Calculated properties

DFT-r2SCAN run on Ru (space group P63/mmc), interstitial N, most stable site, N next to 6 Ru finished: minimum N-Ru distance = 2.01 angstrom, distance between the N atom and the closest Ru site of the perfect lattice = 1.89 angstrom